[DFT (PBEsol)] MgPt2In (space group I4/mmm) (remark: without LO-TO splitting): maximum zone-center phonon frequency (no LO-TO splitting) = 288 cm^-1
[HISS] UO2F2 (space group R-3m), sheet, 1 layer: electron affinity χ = 4.8 eV
[r2SCAN+rVV10] ScAuO3 (space group Cmmm), cobalt-on-gold substitution (Co(Au)) (site 2 of 2), 1 of 6 replaced: net spin magnetization integrated over the cell = 2 μ_B, max. atomic spin moment ms = 1.712 μ_B
[WC] Mo3Al2C (space group P4132), Ag substituting for Mo, 1 in 12 (remark: doubtful: it includes the strain energy of another functional's geometry): ΔE_sub = 1.8 eV
[r2SCAN+D3(BJ)] AuCuSi (space group F-43m), neutral O interstitial, 24-atom cell, from the pure elements (remark: doubtful): energy of formation = -1.1 eV
[DFT (r2SCAN)] CoNiCu2 (space group P-6m2), (11-20) surface, 3.7 Å film: work function φ = 4.4 eV
[BEEF-vdW] PtPd5 (space group C2/m), neutral interstitial hydrogen atom (H(i)), Pt-rich limit, 36-atom supercell (remark: doubtful: it includes the strain energy of another functional's geometry): energy of formation = 0.4 eV
[DFT (LDA)] Ca6NiAs2(10-10) surface (space group P-62m), film 13.6 angstroms in thickness: average DOS within approximately ±0.2 eV of the Fermi level = 0.506 states/eV per atom
[DFT (PBEsol)] La2Pd6BSn (space group C2/m), neutral La interstitial, 30-atom cell, from the pure elements: energy of formation = -0.2 eV
[hybrid DFT (HSE06)] Zr4InGeN2 (space group P-6m2), (11-20) surface, 8.1 Å film: work function φ = 3.2 eV
[hybrid DFT (HSE06)] ZrSi2C3 (space group Cm): Hill-averaged shear modulus GH = 70.11 GPa, isotropic Young's modulus in the Voigt–Reuss–Hill (VRH) scheme = 187.7 GPa, VRH Poisson's ratio = 0.338, speed of sound (longitudinal, polycrystalline) = 8.253 km s⁻¹, transverse wave speed cT in a polycrystalline solid = 4.079 km s⁻¹, Debye temperature derived from elastic moduli = 594.7 K
[vdW-DF2] SnGe6Si (space group P3m1): calculated energy separation between the highest filled and lowest empty states = 0.000 eV
[DFT (PBEsol)] ε-FeSi-type NiSi, magnesium-on-nickel substitution (Mg(Ni)), 1 of 16 replaced: ΔE_sub = 2.6 eV
[hybrid DFT (HSE06)] Rh7Ni2(10-10) surface (space group P-31m), film 7.9 angstroms in thickness: net magnetic moment μ = 1.3 μB/atom
[DFT (r2SCAN)] In4GaAs2Sb3 (space group I-4m2), (100) surface, 4.4 Å film: electron affinity χ = 4.2 eV
[hybrid DFT (HSE06)] Ni4Ag3In3 (space group P-3m1), neutral antisite indium on the silver sublattice (In(Ag)) (11-fold site), supercell of 30 atoms: average DOS within approximately ±0.4 eV of the Fermi level = 0.387 states/eV per atom
[r2SCAN+D3(BJ)] Te3Se4 (space group C2/m), neutral Te vacancy (site 2 of 2), 35-atom cell, Te-rich: energy of formation = -0.3 eV
[DFT (LDA)] Mg5Ni(101) surface (space group P4/mmm), film 9.0 angstroms in thickness: work function φ = 3.5 eV
[PET-OMAD-S (machine-learned potential)] Hf3Si (space group Pm-3m), (111) surface, 9.7 Å film: surface energy = 1.7 J/m²
[DFT (r2SCAN)] MgYPd4Sn2(11-20) surface (space group R-3m), film 11.5 angstroms in thickness: surface energy = 1.0 J/m²
[DFT (PBEsol)] Ni5Sn7 (space group I4mm), Bi substituting for Sn (site 3 of 3), 1 in 21: ΔE_sub = 0.8 eV
[DFT (r2SCAN)] wolframite-type NiMoO4 (space group P2/c), selenium-on-nickel substitution (Se(Ni)), 1 of 4 replaced (remark: not the ground state): net spin magnetization integrated over the cell = 4 μ_B, max. atomic spin moment ms = 1.662 μ_B
[hybrid DFT (HSE06)] Ag3CuIn8 (space group P422), neutral indium vacancy (V(In)), 24 atoms per supercell, pure elements as reference (remark: doubtful: it includes the strain energy of another functional's geometry): energy of formation = 0.8 eV
[DFT (PBEsol)] Sr6Sn2O (space group P2_1/c), neutral antisite strontium on the tin sublattice (Sr(Sn)), supercell of 36 atoms: average outward relaxation of the first-neighbor shell around the defect = 0.154 Å, largest displacement of a host atom = 0.431 Å
[DFT (PBEsol)] PbFCl-type CeOCl(100) surface, film 6.0 angstroms in thickness: average nearest-neighbor distance ⟨dNN⟩ = 2.493 Å, slab thickness between the outermost nuclei = 4.003 Å, minimum nearest-neighbour distance = 2.224 Å
[DFT (r2SCAN)] Ca2MgO3 (space group P-3m1), gallium-on-magnesium substitution (Ga(Mg)), 1 of 4 replaced: a-axis length = 3.288 Å, length of lattice vector c = 7.998 Å, average of the 6 shortest interatomic distances from the doping site = 2.301 Å, per-atom volume change ΔV/V0 = 1.907 %
[MS1] YScPd(001) surface (space group Pnma), film 8.3 angstroms in thickness: average DOS within approximately ±0.2 eV of the Fermi level = 1.173 states/eV per atom
[DFT (LDA)] Ti5ZnSb2(101) surface (space group I4/mcm), film 9.2 angstroms in thickness: work function φ = 3.6 eV
[rVV10] In2Sb2TeS5 (space group Cm): V/N = 26 A^3/atom
[r2SCAN+D3(BJ)] Y2ScIn2(101) surface (space group P4/mbm), film 7.6 angstroms in thickness: average DOS within approximately ±0.2 eV of the Fermi level = 1.061 states/eV per atom
[hybrid DFT (HSE06)] MgZnIn(11-20) surface (space group P-6m2), film 13.9 angstroms in thickness: work function φ = 4.1 eV
[optB88-vdW] NiCu2In (space group P4/mmm), tin-on-indium substitution (Sn(In)), 1 of 8 replaced (remark: doubtful: it includes the strain energy of another functional's geometry): ΔE_sub = 0.0 eV